DFT results

We ran r2SCAN meta-GGA on Sc₂TaRe₃ [R-3m] and found that its magnetic moment per atom is 0.00 μB/atom.